DFT results

Calculations on As$_{\mathrm{Si}}$-C$_{\mathrm{i}}$ in Si (net spin 0 μB at charge +1 and 1 μB at charge 0, in a metastable form at charge 0) with HSE06 (remark: such values missed their lab check) yield a relaxation energy (charge +1, from the geometry of charge 0) of 0.15 eV, a Huang Rhys factor (charge +1, from the geometry of charge 0) of 6.2, an effective phonon energy (charge +1, along the +1/0 configuration coordinate) of 23 meV, a relaxation energy (charge 0, from the geometry of charge +1) of 0.06 eV, a Huang Rhys factor (charge 0, from the geometry of charge +1) of 3.1 and an effective phonon energy (charge 0, along the +1/0 configuration coordinate) of 19 meV. Calculations on P on Si's site next to interstitial H in 4H-SiC [P63mc] (on the hexagonal site of Si, net spin 1 μB at charge +1 and 0 μB at charge 0, in a metastable form at charge +1) with HISS (remark: one charge is never the lowest (negative U); such values missed their lab check) yield a relaxation energy (charge +1, from the geometry of charge 0) of 0.90 eV, a Huang Rhys factor (charge +1, from the geometry of charge 0) of 14, an effective phonon energy (charge +1, along the +1/0 configuration coordinate) of 62 meV, a relaxation energy (charge 0, from the geometry of charge +1) of 0.93 eV, a Huang Rhys factor (charge 0, from the geometry of charge +1) of 12 and an effective phonon energy (charge 0, along the +1/0 configuration coordinate) of 76 meV.